Computed values

Within r²SCAN+rVV10, C2/m β-Ga2O3 as a free-standing (100) film of 6 cation layers (indexed on a 12.2 × 3.0 × 5.8 Å cell, 2×1 cell, bare, doped with 1 Si for Ga and 1 N for O per 35 Å² cell, dopants in the outermost cation layer) (remark: not checked against measurements) is found to have a solution energy (taking up α-cristobalite and NH3 and giving off β-Ga2O3 and H2O) of 2.276 eV per Si and a change in vacuum-level offset upon doping (face nearer the dopants minus far face) of 0.61 eV.
an M-phase (P21/c) ZrO2 (001) film with 6 layers of metal ions and vacuum on both sides (2×1 cell, bare, doped with 1 Si for Zr per 54 Å² cell, dopants in the second cation layer) was studied in PBEsol on r²SCAN+rVV10 geometries (remark: not checked against measurements), where its silicon doping energy ΔE for film + SiO2 (α-cristobalite) → doped film + ZrO2 (monoclinic) equals 0.811 eV per Si and its change in vacuum-level offset upon doping (face nearer the dopants minus far face) equals -0.24 eV.
a free-standing La2O3 (0001) thin film of 6 cation layers (hexagonal, P-3m1) (indexed on a 3.9 × 3.9 × 6.1 Å cell, 2×2 cell, bare, doped with 1 Si for La and 1 N for O per 53 Å² cell, dopants in the middle layers) was studied in r²SCAN+rVV10 (remark: not checked against measurements), where its solution energy (taking up α-cristobalite and NH3 and giving off hexagonal La2O3 and H2O) equals 3.427 eV per Si and its magnitude of the doping-induced change in the vacuum-level step equals 0.31 eV.